Calculated properties

compound, case, functional, remark, result
β-Si3N4(10-10) with surface group densities of 4.5 nm⁻² for NH2 and 4.5 nm⁻² for NH, "etch step (*N)SiF3 + H2O(g) → *NH + SiF3(OH)(g) (H2O breaking the last Si-N back bond; once the site has reacted with 2 HF; the site also has a dative bond to *NH2), 1.32 nm² cell", rev-vdW-DF2//r2SCAN+rVV10, not checked against measurements; the by-product is still bonded, ΔE_rxn from isolated reactants to adsorbed products (before desorption) -1.05 eV; desorption energy of the gas-phase product 1.00 eV
amorphous Ga2O3, "O atom (bonded to 3 Ga; 3.44 Å from the defect) (the higher in shift of 2 such) at an O vacancy (charge +2; the missing O was bonded to 3 Ga; nearest metals Ga at 2.1 Å, Ga at 2.2 Å, Ga at 3.0 Å, Ga at 3.1 Å and Ga at 3.3 Å)", DFT (r2SCAN), "not checked against measurements; a learned potential made the glass; without the cell's charged background, about 0.2 eV higher per unit of positive charge; with the core hole its sign may differ", "initial-state O 1s core-level shift (CLS) from the mean O binding energy in the defect-free film 0.84 eV; O 1s binding energy shift in the initial-state approximation, relative to the same atom without the defect 0.18 eV"
amorphous In-Ga-Zn-O (In:Ga:Zn = 2:3:1), "O atom (neighbours Ga at 1.81 Å (which has 4 O), Ga at 1.87 Å (4 O), Zn at 1.92 Å (4 O); 2.65 Å from the defect) at an O vacancy (charge 0; the missing O was bonded to 1 In, 2 Ga and 1 Zn; nearest metals In at 1.6 Å, Ga at 1.7 Å, Ga at 2.3 Å, Zn at 2.8 Å and Ga at 3.4 Å)", HSE06 on r2SCAN geometries, such values missed their lab check; a learned potential made the glass, ¹⁷O C_Q 5.41 MHz; quadrupolar asymmetry 0.76
gaseous NMe3, name: trimethylamine, binary-encounter-Bethe (BEB) theory on G0W0 levels//ωB97X-D3(BJ), not checked against measurements, "σ_ion (total, electron impact, 10 eV) 0.199 Å²; σ_ion (total, electron impact, 12 eV) 0.502 Å²; σ_ion (total, electron impact, 15 eV) 1.40 Å²; σ_ion (total, electron impact, 20 eV) 3.92 Å²; σ_ion (total, electron impact, 30 eV) 7.79 Å²; σ_ion (total, electron impact, 50 eV) 11.0 Å²"